Within HSE06, an O dangling bond (backed by one Si) with Cl in place of the O near the interface of SiO2 on Si(110) (d_int = 5.8 Å (in a-SiO2, from interface #1)) (remark: one site in one model; not checked against measurements) is found to have a passivation reaction energy (negative if exothermic) exchanging atoms with Cl2 molecules and O2 molecules (Fermi level at mid-gap of Si) of -0.38 eV.